Compound  Space group  System  Functional  Volume per atom [Å3/atom]
Hf2MoPt  P4/mmm, #123  -  TM  17.7
MgZn2O3  I4/mmm, #139  ε_biax = +2.25% in the (001) plane  r2SCAN-L  9.9
CdHg2S3  Imm2  -  DFT-r2SCAN  25.8
In2CoNiSb2  R3m  -0.5% biaxial strain in the (10-10) plane  PET-OMat-S (machine-learned potential)  20.1